Computed values

Q: What does HSE06 on r²SCAN geometries give for an O atom (bonded to 1 In and 2 Ga; 1.65 Å from the defect) at interstitial H (charge +1; as a hydroxyl; nearest metals Ga at 2.3 Å, Ga at 2.5 Å, Ga at 2.6 Å, In at 2.8 Å and In at 2.9 Å) in amorphous In-Ga-O with In:Ga = 1:2 (remark: such values missed their lab check; a learned potential made the glass; the sign means little, as η is near 1)?
A: The C_Q (e²qQ/h) of ¹⁷O is 3.63 MHz.

Q: What does r2SCAN meta-GGA give for an O atom (neighbours Zn at 1.86 Å (which has 3 O), In at 2.12 Å (4 O), In at 2.15 Å (6 O); 2.6 Å from the defect) at an O vacancy with one H 2.6 Å away (charge -1; as H on metal; the missing O was bonded to 3 In; the metals nearest to the vacant site are In at 1.9 Å, In at 2.2 Å, In at 2.3 Å, In at 2.9 Å and Zn at 3.2 Å) in amorphous 10:1:1 indium-gallium-zinc oxide (remark: such values missed their lab check; a learned potential made the glass; it may ionize in a larger cell; metals trap two of the electrons, and in HSE06 such forms are almost never as stable as charge +1)?
A: The C_Q (e²qQ/h) of ¹⁷O is 5.52 MHz and the quadrupole asymmetry parameter η is 0.25.

Q: What does LAK on r²SCAN geometries give for an O atom (bonded to 2 In, 1 Ga and 1 Zn; 3.52 Å from the defect) at an O vacancy with one H 2.6 Å away (charge -1; as H on metal; the missing O was bonded to 3 In and 1 Zn; the metals nearest to the vacant site are Ga at 1.7 Å, In at 1.7 Å, In at 2.5 Å, In at 2.9 Å and Zn at 3.2 Å) in amorphous 4:1:1 indium-gallium-zinc oxide (remark: such values missed their lab check; a learned potential made the glass; metals trap two of the electrons, and in HSE06 such forms are almost never as stable as charge +1)?
A: The C_Q (e²qQ/h) of ¹⁷O is -2.08 MHz.

Q: What does r2SCAN meta-GGA give for an O atom (bonded to 2 In and 1 Zn; 3.34 Å from the defect) at an O vacancy holding two H (charge 0; as one H on metal and a hydroxyl; the missing O was bonded to 3 In; nearest metals In at 2.0 Å, In at 2.2 Å, In at 2.3 Å, Zn at 3.0 Å and In at 3.2 Å) in amorphous-phase InGaZnO4 (remark: such values missed their lab check; a learned potential made the glass; includes a lasting rearrangement of the glass)?
A: The C_Q (e²qQ/h) of ¹⁷O is 3.00 MHz and the quadrupole asymmetry parameter η is 0.67.

Q: What does LAK on r²SCAN geometries give for an O atom (bonded to 2 In and 2 Zn; 3.53 Å from the defect) at an O vacancy holding one H (charge +1; as H on metal; the missing O was bonded to 4 In; nearest metals In at 2.1 Å, In at 2.2 Å, In at 2.4 Å, In at 2.8 Å and Zn at 3.7 Å) in amorphous In-Zn-O with In:Zn = 2:1 (remark: such values missed their lab check; a learned potential made the glass; the structure isn't a minimum in HSE06)?
A: The C_Q (e²qQ/h) of ¹⁷O is -1.99 MHz.

Task: estimate the r2SCAN meta-GGA result for an O atom (bonded to 2 Ga and 1 Zn; 3.11 Å from the defect) at an O vacancy (charge 0; the missing O was bonded to 2 Ga and 1 Zn; nearest metals Ga at 1.4 Å, Zn at 1.7 Å, Ga at 1.8 Å, Zn at 3.3 Å and Ga at 3.5 Å) in amorphous Ga-Zn-O with Ga:Zn = 2:1 (remark: such values missed their lab check; a learned potential made the glass).
Answer: C_Q (e²qQ/h) of ¹⁷O 5.01 MHz and quadrupole asymmetry parameter η 0.79

Q: What does r2SCAN meta-GGA give for an O atom (bonded to 3 In; 3.47 Å from the defect) at an O vacancy holding one H (charge -1; as H on metal; the missing O was bonded to 3 In and 1 Zn; nearest metals In at 1.6 Å, In at 2.0 Å, Zn at 2.1 Å, In at 2.7 Å and In at 3.4 Å) in amorphous 5:1:3 indium-gallium-zinc oxide (remark: such values missed their lab check; a learned potential made the glass; it may ionize in a larger cell; metals trap two of the electrons, and in HSE06 such forms are almost never as stable as charge +1)?
A: The C_Q (e²qQ/h) of ¹⁷O is 4.88 MHz and the quadrupole asymmetry parameter η is 0.48.

Q: What does r2SCAN meta-GGA give for an O atom (bonded to 2 In and 1 Ga; to 3 In and 1 Ga without the defect; 3.81 Å from the defect) at interstitial H (charge +1; as a hydroxyl; nearest metals Ga at 2.3 Å, In at 2.4 Å, Ga at 2.6 Å, In at 3.0 Å and In at 3.4 Å) in amorphous In-Ga-O with In:Ga = 2:1 (remark: such values missed their lab check; a learned potential made the glass)?
A: The C_Q (e²qQ/h) of ¹⁷O is 3.63 MHz and the quadrupole asymmetry parameter η is 0.43.

Task: estimate the r2SCAN meta-GGA result for an O atom (bonded to 1 In and 2 Ga at 1.84 to 2.15 Å) in amorphous 1:3:2 indium-gallium-zinc oxide (defect-free, quenched sample 6) (remark: such values missed their lab check; a learned potential made the glass).
Answer: C_Q (e²qQ/h) of ¹⁷O 5.44 MHz and quadrupole asymmetry parameter η 0.25

Q: What does r2SCAN meta-GGA give for an O atom (bonded to 4 Zn; 2.89 Å from the defect) at an O vacancy (charge +2; the missing O was bonded to 2 Ga and 1 Zn; nearest metals Ga at 2.1 Å, Zn at 2.6 Å, Zn at 3.0 Å, Ga at 3.3 Å and Zn at 3.4 Å) in amorphous Ga-Zn-O with Ga:Zn = 1:5 (remark: such values missed their lab check; a learned potential made the glass)?
A: The C_Q (e²qQ/h) of ¹⁷O is -3.02 MHz and the quadrupole asymmetry parameter η is 0.78.

Q: What does LAK on r²SCAN geometries give for an O atom (bonded to 1 In and 3 Zn; 3.14 Å from the defect) at an O vacancy (charge 0; the missing O was bonded to 3 In and 1 Zn; nearest metals Zn at 1.6 Å, In at 2.0 Å, In at 2.0 Å, In at 2.9 Å and In at 3.1 Å) in amorphous In-Zn-O with In:Zn = 1:1 (remark: such values missed their lab check; a learned potential made the glass)?
A: The C_Q (e²qQ/h) of ¹⁷O is -1.36 MHz.

Q: What does LAK on r²SCAN geometries give for an O atom (bonded to 3 Ga; 3.39 Å from the defect) at interstitial H (charge -1; as a hydroxyl; nearest metals Ga at 2.4 Å, Ga at 2.5 Å, Ga at 2.8 Å, Ga at 3.0 Å and Ga at 3.0 Å) in amorphous-phase Ga2O3 (remark: such values missed their lab check; a learned potential made the glass; metals trap two of the electrons; includes a lasting rearrangement of the glass)?
A: The C_Q (e²qQ/h) of ¹⁷O is 4.56 MHz.